compound	space group	system	method	remark	result
diamond-cubic Ge	Fd-3m	P migration by the interstitial mechanism, path: the lowest for long-range travel, charge +1	DFT (r2SCAN)	a rival form or path lies close; this method missed its lab check	ΔVm (> 0 if the migration barrier rises under compression) -2.7 Å3; lowest slope of migration energy vs. tensile biaxial strain in the (001) plane among hop orientations -19 meV/%; strain derivative of the migration barrier for biaxial strain in the (001) plane (tensile positive), maximum over orientations 67 meV/%; minimum strain derivative of the migration barrier over orientations, uniaxial stress along [110] (tensile strain positive) -60 meV/%; highest change in migration barrier per unit tensile strain over all orientations, uniaxial stress along [110] 71 meV/%
a-SiO₂ with a surface OH coverage of 4.1 per nm²	-	reaction [C2H3O2]* + Mo(C6H6)2 → [C2H3O2]Mo(C6H6)* + C6H6 at a full inhibitor layer of acetic acid (bound by AcOH + OH* → C2H3O2* + H2O; 3.4 per nm²), 1.45 nm² cell, gas at 10 Pa	transition-state theory on rev-vdW-DF2//r²SCAN+rVV10	not checked against measurements; a structure isn't fully relaxed; from a constrained structure, not a true saddle; one patch of a glass that a learned potential made; the slab has a lower form; with estimated vibrations	log10 of the reactive uptake coefficient at 250 °C -17.7
electron-impact fragmentation of TiOF gas into the cation TiF⁺ and the atomic anion O⁻	-	-	B2GP-PLYP-D3(BJ)//ωB97X-D3(BJ)	not checked against measurements	0 K thermochemical limit for the reaction 12.46 eV
the gas-phase dissociative ionization e⁻ + CMe2 → CMe⁺ + CH3 + 2 e⁻	-	-	CCSD(T)//ωB97X-D3(BJ)	not checked against measurements; a ground state's spin is unsure	0 K thermochemical limit for the reaction 11.93 eV
H_i in a-In-Zn-O (In:Zn = 2:1)	-	mean over sites	hybrid DFT (HSE06)	a learned potential made the glass; not checked against measurements; some of its traps are shallow in r2SCAN, and may ionise in a larger cell	formation energy difference ΔEf (OH adjacent to two trapped electrons − hydride, q = -1) -0.56 eV
gas-phase reaction Si(CH3)3(N(CH3)2) + cyclo[NHSiH2NHSiH2] → Si(CH3)3(cyclo[NSiH2NHSiH2]) + HN(CH3)2	-	second reactant: a molecular model of a silazane ring of two Si; surface modeled: silicon nitride	ωB97M-V//ωB97X-D3(BJ)	-	quantum tunnelling correction factor at 100 °C from the Eckart model for the highest transition state 1; quantum tunnelling correction factor at 200 °C from the Eckart model for the highest transition state 1; quantum tunnelling correction factor at 300 °C from the Eckart model for the highest transition state 1; quantum tunnelling correction factor at 400 °C from the Eckart model for the highest transition state 1
surface-hydroxylated (0001) α-Al₂O₃ (areal density of bridging OH = 15.3 nm⁻²)	-	B atom (in BCl2; bonded to 2 Cl, and to O of the surface) of the adsorbed product of the step O-H* + BCl3 → O-BCl2* + HCl, coverage 0.73 per nm²	PBEsol ΔSCF on r²SCAN+rVV10 geometries	not checked against measurements; the product may have lower forms; less sure, as electrons probably drifted into a level that the hole pulls down	boron 1s core-electron binding energy shift (ΔCEBE) from B bonded to 3 Cl in gaseous BCl₃ -2.47 eV
amorphous InGaZnO4	-	O atom (bonded to 2 Ga and 1 Zn; 2.81 Å from the defect) at interstitial H (charge -1; as a hydroxyl; nearest metals Zn at 2.5 Å, Ga at 2.7 Å, Zn at 2.7 Å, In at 2.8 Å and Zn at 2.8 Å)	DFT (r2SCAN)	such values missed their lab check; a learned potential made the glass; metals trap two of the electrons, and in HSE06 such forms are almost never as stable as charge +1; includes a lasting rearrangement of the glass	electric quadrupole coupling constant C_Q of the O-17 nucleus 5.51 MHz; electric field gradient asymmetry parameter 0.59
electron-impact cracking of SbCl₅ gas to SbCl₄⁺ + Cl + 2e⁻	-	-	PBE0-D3(BJ)//ωB97X-D3(BJ)	not checked against measurements	0 K thermochemical limit for the reaction 10.60 eV
Si(111) terminated with one F per outermost Si atom	-	etch step (*Si)3Si• + NF3(g) → (*Si)3SiF + NF2(g) (the dangling bond taking F from NF3), 1.15 nm² cell	r²SCAN+rVV10	-	r(Si-F) at the TS, bond formed 2.46 Å; r(F-N) at the TS, bond broken 1.56 Å; lower bound on the imaginary frequency of the transition state 399 cm⁻¹
amorphous oxide with a metal composition of In:Ga:Zn = 4:1:1	-	O atom (bonded to 2 In and 2 Ga; 3.36 Å from the defect) at an O vacancy holding one H (charge +1; as H on metal; the missing O was bonded to 2 In and 2 Ga; nearest metals Ga at 1.8 Å, Ga at 2.0 Å, In at 2.3 Å, In at 2.4 Å and Ga at 3.4 Å)	LAK on r²SCAN geometries	such values missed their lab check; a learned potential made the glass	electric quadrupole coupling constant C_Q of the O-17 nucleus 4.30 MHz
scandium–selenium neutral-atom pair in isolation	-	lowest electronic state found, relative to the separate atoms	scalar-relativistic r²SCAN	not checked against measurements	interatomic potential energy U(r) at r = 0.25 Å 7778.7 eV; interatomic potential energy U(r) at r = 0.3 Å 5062.5 eV; interatomic potential energy U(r) at r = 0.35 Å 3491.2 eV; interatomic potential energy U(r) at r = 0.4 Å 2498.3 eV; interatomic potential energy U(r) at r = 0.45 Å 1758.7 eV; interatomic potential energy U(r) at r = 0.5 Å 1260.2 eV
iPrOH adsorbed on 4H-SiC(0001), with one OH on each top Si atom	-	coverage 1.02 per nm², intact	RPBE-D3//r²SCAN+rVV10	not checked against measurements; an idealized termination	adsorption energy, negative when adsorption is favourable -0.47 eV
one hafnium atom on an unsupported, defect-free monolayer of 1T-TiS₂	-	at its deepest site	r²SCAN+rVV10	the spin state depends on the k-mesh; a lower state that displaces an atom of the sheet isn't counted	Hf magnetic moment (Hirshfeld) 0.14 Bohr magnetons; total magnetic moment 2.06 Bohr magnetons
gaseous VO2Br⁻	-	doublet, anion of: bromodioxovanadium	ωB97X-D3(BJ)	-	charge on the V atom from Hirshfeld population analysis (HPA) 0.34 e; charge on each oxygen atom by Hirshfeld partitioning -0.49 e; charge on the Br atom from Hirshfeld population analysis (HPA) -0.36 e; Hirshfeld atomic spin population of vanadium 1.03; Hirshfeld spin population ρ_spin of each O -0.02; Hirshfeld atomic spin population of bromine 0.01
nitrogen–zirconium neutral-atom pair in isolation	-	lowest electronic state found, relative to the separate atoms	scalar-relativistic MP2	not checked against measurements; less sure, as one determinant describes the pair poorly	interatomic potential energy U(r) at r = 0.8 Å 116.0 eV